| compound | system | theory | remark | adsorption energy E_ads of H at the HSE06 level [eV] |
|---|---|---|---|---|
| pyrochlore Zr2Pr2O7 | (110) face | the study of adsorption in HSE06 (starting from r2SCAN's structures) | at this coverage | -1.396 |